Calculated properties

Q: What does HSE06 on r²SCAN geometries give for an In atom (bonded to 5 O; to 6 O without the defect; 2.29 Å from the defect) at an O vacancy (charge +2; the missing O was bonded to 1 In and 2 Ga; nearest metals Ga at 1.8 Å, In at 2.3 Å, Ga at 2.7 Å, Ga at 2.8 Å and In at 3.2 Å) in amorphous indium-gallium oxide (1:1 In:Ga) (remark: such values missed their lab check, which had only other elements; a learned potential made the glass; includes a lasting rearrangement of the glass)?
A: The quadrupole coupling C_Q of ¹¹⁵In is 387 MHz.

Task: estimate the r2SCAN result for amorphous InGaZnO4 with one O atom replaced by N (at an O site originally bonded to Ga at 1.92 Å, Zn at 2.00 Å, Ga at 2.11 Å, In at 2.25 Å) (remark: a learned potential made the glass; not checked against measurements, and a related check on crystals missed; one site in one model).
Answer: reaction energy of filling the O vacancy (negative if favourable) (from ½N2, charge 0 when empty and -1 when filled, Fermi level at the conduction band minimum) -0.39 eV and reaction energy of filling the O vacancy (negative if favourable) (from ½N2, charge +2 when empty and -1 when filled, Fermi level at the conduction band minimum) 0.42 eV

Q: What does PBEsol + transition-state theory with r²SCAN vibrations give for gold–aluminum divacancy in Au-Al compound AuAl (P21/m, No. 11) (beta = 92°) (remark: the same calculation in r2SCAN missed its lab check on diffusion in compounds; a lower path may exist)?
A: The log10 of the defect's own diffusion coefficient in cm²/s at 300 °C (across (100)) is -8.6.

Task: estimate the B2GP-PLYP-D3(BJ)//ωB97X-D3(BJ) result for the gas-phase dissociative electron attachment e⁻ + InCl3(NCMe) → InCl2(NCMe) + Cl⁻ (NCMe: acetonitrile) (remark: not checked against measurements).
Answer: thermochemical threshold energy at 0 K 0.44 eV

Q: What does r²SCAN+rVV10 give for Zr-doped monoclinic (P21/c) HfO2 with 25% of the cation sites substituted, the dopants filling adjacent cation planes in turn, normal to the polar phase's c axis (unstrained Hf24Zr8O64 supercell)?
A: The mean Bader charge of Zr is 2.69 e, the mean Bader charge of Hf is 2.72 e and the mean Bader charge of O is -1.36 e.

Task: estimate the r²SCAN+rVV10 result for the reaction [C4H10O3P]H* + MoCl5 → [C4H10O3P]MoCl4* + HCl at a full inhibitor layer of butylphosphonic acid (bound by BuPO3H2 + OH* → PC4H10O3* + H2O; 3.3 per nm²) on amorphous HfO2 with 6.7 OH per nm² (1.19 nm² cell) (remark: an unconfirmed saddle; one patch of a glass that a learned potential made).
Answer: reacting H-Cl distance at the transition state 1.46 Å, reacting Mo-O distance at the transition state 2.06 Å, reacting O-H distance at the transition state 1.33 Å and reacting Mo-Cl distance at the transition state 2.64 Å

Task: estimate the PBEsol + Landauer transport result for the (21-32) boundary between twin-related grains of AlB2-type TiB2 (remark: the same calculation in r2SCAN missed its lab check on pure metals' clean boundaries).
Answer: specific resistance 3.19 fΩ m², mean electron reflection probability 51.4 % and Landauer conductance per area 0.1612 ×10¹⁵ S/m²

Task: estimate the PW6B95-D3(BJ)//ωB97X-D3(BJ) result for the gas-phase reaction MoOF4 + Si(OH)(CH3)(OSiH3)2 → MoO(OSi(CH3)(OSiH3)2)F3 + HF (second reactant: a molecular model of a silanol beside a methyl; surface modeled: a low-k organosilicate) (remark: not checked against measurements; the new group bends back onto the metal, which a surface may not allow).
Answer: reaction enthalpy at 298 K -28.8 kJ/mol

Task: estimate the HSE06 result for an iron–vacancy defect pair (Fe_Ga–V_Ga) in wurtzite gallium(III) nitride (charge -2, spin 3, about C1 symmetry, nucleus: Ga with 4 N at 1.93 to 1.95 Å, 3.21 Å from the atom with the most spin) (remark: the isotropic part lacks core polarization).
Answer: principal ⁶⁹Ga hyperfine value (smallest in size) 4.72 MHz, principal ⁶⁹Ga hyperfine value (middle in size) 5.39 MHz and principal ⁶⁹Ga hyperfine value (largest in size) 6.97 MHz

Q: What does ωB97M-V/C-PCM//B3LYP-D4 with no outer waters give for the displacement of 3 H2O from aqueous [Ru(H2O)6]³⁺ by one C4H5NO4²⁻ ion to form [Ru(C4H5NO4)(H2O)3]⁺ (ligand, in any protonation state: iminodiacetate) (remark: the same calculation in ωB97M-V/SMD missed its lab check)?
A: The log10 of the binding constant at 25 °C is 60.7.

Task: estimate the RPBE//r²SCAN+rVV10 result for the reaction NH2(surface) + 1/2 F2(g) → F(surface) + 1/2 N2(g) + H2(g) on β-Si3N4(0001) with 6.0 NH2 and 6.0 NH per nm², in which F has replaced 4.0 NH2 per nm² (surface area of 1.50 nm² per cell) (remark: not checked against measurements).
Answer: mean reaction energy (from zero up to this coverage) -3.03 eV

Q: What does harmonic transition-state theory on r²SCAN+rVV10//rev-vdW-DF2 give for the reaction OH* → H* + O* on Ru(0001) precovered with 7.9 O per nm² (1.02 nm² cell) (remark: the same calculation in rev-vdW-DF2 missed its lab check on clean surfaces' barriers)?
A: The log10 of the forward rate constant in s⁻¹ (200 °C) is -0.6, the log10 of the forward rate constant in s⁻¹ (300 °C) is 1.7, the log10 of the forward rate constant in s⁻¹ (400 °C) is 3.4 and the log10 of the backward rate constant in s⁻¹ (300 °C, per site at unit coverages) is 2.6.

Task: estimate the RPBE result for an ordinary near-interfacial Si–Si bond in a SiO2-on-Si0.75Ge0.25(001) stack (Si0.75Ge0.25 strained to a_∥ = a_Si) (1.6 Å into the Si0.75Ge0.25 from interface 1, total charge 0, reaction: among the atoms of Si-Si + H2O, a step that breaks Si-Si and O-H and forms Si-O, Si-H and Si-O) (remark: one path at one site in one model; not checked against measurements).
Answer: energy of the initial state relative to the neutral site alone and H2O in the gas 0.37 eV and energy of the final state relative to the neutral site alone and H2O in the gas 0.79 eV

Q: What does r2SCAN give for phosphorus in an interstitial position (P_i) in rutile titania (P42/mnm, No. 136)?
A: The Bader charge of the P atom (defect charge +5) is 3.90 e.

Q: What does ωB97M(2)//PBE0-D3(BJ) give for the gas-phase reaction Ru(PF3)4 → Ru(PF3)3 + PF3 (remark: this method missed its lab check; a ground state's spin is unsure)?
A: The bond dissociation enthalpy at 298 K is 188.0 kJ/mol.

Q: What does DD-PBE0 give for missing oxygen atom in amorphous In-Zn oxide with an In-to-Zn atomic ratio of 1:3 (realization no. 4 of the 153-atom cell) (remark: a learned potential made the glass; not checked against measurements)?
A: The transition level below conduction band (+2/0, between each charge's most stable site) is 0.06 eV.

Q: What does r2SCAN give for the polar Pca2₁ phase of ZrO2 with 6.25 cat.% Lu and 6.25 cat.% Nb (no applied stress, Zr28Lu2Nb2O64 quasirandom supercell (one configuration), homogeneous reversal via polar-spacer layer interchange) (remark: the same calculation in r2SCAN+rVV10 missed its lab check; another path to the same state is lower; real films switch at far lower fields)?
A: The intrinsic coercive field from the path's steepest slope (forward) is 11.4 MV/cm and the intrinsic coercive field from the path's steepest slope (backward) is 11.7 MV/cm.

Task: estimate the transition-state theory on HSE06-D3(BJ)//r²SCAN+rVV10 result for the reaction Ru(chd)(CO)3 → Ru(chd)(CO)2* + CO (Ru(chd)(CO)3 = tricarbonyl(1,3-cyclohexadiene)ruthenium) at a full inhibitor layer of (dimethylamino)trimethylsilane (bound by SiMe3(NMe2) + H* → SiC3H9* + C2H7N; 2.8 per nm²), less one molecule per cell, on a-SiO2 with a surface OH coverage of 4.1 per nm² (in-plane cell area 1.45 nm², pressure of the gas 10 Pa) (remark: not checked against measurements; one patch of a glass that a learned potential made; the slab has a lower form; with estimated vibrations).
Answer: Arrhenius activation energy of the reaction from the adsorbed state (250 °C) 1.69 eV, log10 of the rate constant of the reaction from the adsorbed state in s⁻¹ (250 °C) -2.3 and log10 of the reaction probability per collision (250 °C) -14.5

Q: What does RPBE ΔSCF on r²SCAN+rVV10 geometries give for a C atom (in C8H8O2Ru; bonded to O and Ru, and to 3 W of the surface; one of 2 alike) of reacted tricarbonyl(1,3-cyclohexadiene)ruthenium (split into C8H8O2Ru (on W) and CO (on W)) on adsorbate-free W(110) (surface coverage 0.88 nm⁻²) (remark: its lab check passed, but had no case like this; other products may be lower)?
A: The core-level C 1s binding energy (from the Fermi level, calibrated to one measured line) is 284.59 eV.

Task: estimate the TASK on r²SCAN geometries result for Ti-doped ZnO (P63mc, 2.08% of Zn sites substituted, 8.8×10²⁰ cm⁻³) (neutral dopants in a periodic supercell, undoped r2SCAN lattice parameters, without SOC) (remark: the same calculation in HSE06 missed its lab check).
Answer: rise of the absorption edge (undoped host with as many electrons in rigid bands) 1.584 eV, optical effective mass (undoped host with as many electrons in rigid bands) 0.506 m_e and unscreened plasma energy (undoped host with as many electrons in rigid bands) 2.19 eV

Q: What does r2SCAN give for C at an interstitial site near the interface between (11-20)-oriented 4H-SiC and its SiO2 overlayer (defect bonded to 1 C and 2 Si at q = +2 and to 1 C and 2 Si at q = -2, located in amorphous SiO2 0.9 Å from interface 1) (remark: one site in one model; includes a wider rearrangement of the stack; the defect moves or rebonds away from this site; not converged with the cell's size; the same calculation in HSE06 missed its lab check)?
A: The effective correlation energy U (charge -1) is 0.65 eV.

Q: What does HSE06 give for a sulfur dopant on an oxygen site (S_O) in beta-gallia (4i lattice site, nearest-neighbour shell of 3 Ga atoms, mean separation 1.91 Å)?
A: The distance from the S atom to its nearest neighbour, O (charge +6) is 1.54 Å, the displacement of the S atom from the lattice site (charge +6) is 1.71 Å, the distance from the S atom to its nearest neighbour, O (charge +2) is 1.67 Å, the displacement of the S atom from the lattice site (charge +2) is 0.71 Å, the distance from the S atom to its nearest neighbour, Ga (charge 0) is 2.20 Å and the displacement of the S atom from the lattice site (charge 0) is 0.45 Å.

Q: What does HSE06 give for ZrO2 (polar orthorhombic, Pca2_1) co-doped with Y on 12.5% and Ce on 6.25% of cation sites, with charge-compensating vacancies on 3.12% of the O sublattice (0 GPa, Zr26Y4Ce2O62 quasirandom supercell, single configuration) (remark: not checked against measurements; the polar phase is strongly distorted)?
A: The Hill bulk modulus is 190 GPa and the Hill shear modulus is 86 GPa.

Q: What does ωB97M-V//ωB97X-D3(BJ) give for the gas-phase dissociative ionization e⁻ + GaMe2(NSi2H6) → GaMe(NSi2H6) + CH3⁺ + 2 e⁻ (remark: not checked against measurements)?
A: The thermochemical threshold energy at 0 K is 13.00 eV.

Q: What does r²SCAN+rVV10 give for Mo on free-standing pristine 1L 1H-WSe2 under +4% biaxial strain (tensile) (at the highest point of the minimum-energy path through the sheet)?
A: The distance from the sheet's mid-plane is 1.93 Å, the Bader charge of Mo is 0.72 e, the Hirshfeld moment of Mo is 1.72 μB, the net spin moment is 2 μB, the shortest Mo-W distance is 2.37 Å and the shortest Mo-Se distance is 2.39 Å.

Task: estimate the r2SCAN result for a manganese dopant on a tantalum site (Mn_Ta) in θ-tantalum mononitride (remark: not checked against measurements).
Answer: lowest principal value of the elastic dipole (positive if it expands the crystal) -9.3 eV, middle principal value of the elastic dipole (positive if it expands the crystal) -2.6 eV and highest principal value of the elastic dipole (positive if it expands the crystal) -2.6 eV

Task: estimate the rev-vdW-DF2 result for epitaxial Fe strained to the in-plane lattice of Ti(0001) (remark: the same calculation in r2SCAN+rVV10 missed its lab check on wetting; the slab's magnetism may be an artefact).
Answer: energy per atom to add monolayer 1 from the unstrained bulk metal (negative if it wets) 0.23 eV, energy per atom to add monolayer 2 from the unstrained bulk metal 0.43 eV, energy per atom to add monolayer 3 from the unstrained bulk metal 0.44 eV, change in surface energy from the first monolayer, against the bulk metal 0.50 J/m², binding energy per atom of the first monolayer against free atoms (positive if bound) 4.80 eV and energy per atom to bury the first monolayer under the substrate's top layer -0.24 eV

Q: What does PBEsol + Boltzmann transport with a constant mean free path give for Heusler Ni2TiGa (cell and coordinates from the r²SCAN meta-GGA) (remark: the same calculation in r2SCAN missed its lab check; the lattice has imaginary phonons at 295 K in one or more functionals; the mean Hall coefficient's sign depends on the scattering that is assumed)?
A: The ordinary weak-field Hall coefficient at 295 K (negative if electron-like) is -0.080 ×10⁻¹⁰ m³/C.

Task: estimate the ωB97M-V/SMD//B3LYP-D4 result for the aqueous cleavage of the Si-F bond of SiH3-F by water (3 further explicit waters, in pure water, associative path) (remark: this method missed its lab check; no saddle was found, so a constrained structure stands in for it; in ωB97M-V/SMD it lies below a neighboring minimum, so is no barrier from that side).
Answer: Gibbs energy of the first transition state relative to the separated reactants (Si-O forms, 25 °C) 19.8 kJ/mol

Q: What does r2SCAN give for interstitial H in amorphous In-Ga oxide (In:Ga = 1:5) (charge +1, as a hydroxyl whose O is bonded to Ga at 1.87 Å, Ga at 1.92 Å, with the next O 1.79 Å from H) (remark: a learned potential made the glass; this method's wavenumbers just missed their lab check)?
A: The harmonic O-H stretch wavenumber is 3320 cm-1, the O-H bond length is 0.984 Å and the Bader charge of H is 0.64 e.

Q: What does r²SCAN-D4/SMD//B3LYP-D4 give for the aqueous cleavage of the Si-O bond of Si(OCH3)2(CH=CH2)-OCH3 by OH⁻ (3 further explicit waters, etchant at 1 mol/L, associative path) (remark: this method missed its lab check)?
A: The Gibbs energy barrier at 25 °C (largest rise from the reactants or any minimum reached first) is 65.6 kJ/mol and the log10 of the Eyring rate per bond in s⁻¹ (25 °C, 1 mol/L of etchant) is 1.3.

Task: estimate the transition-state theory on CCSD(T)//PBE0-D3(BJ) result for the gas-phase reaction Ti(tBu)(OMe)3 → TiH(OMe)3 + Me2C=CH2 (remark: not checked against measurements).
Answer: log10 of the high-pressure rate constant in s⁻¹ (200 °C) -4.6, log10 of the high-pressure rate constant in s⁻¹ (300 °C) -1.4 and log10 of the high-pressure rate constant in s⁻¹ (400 °C) 0.8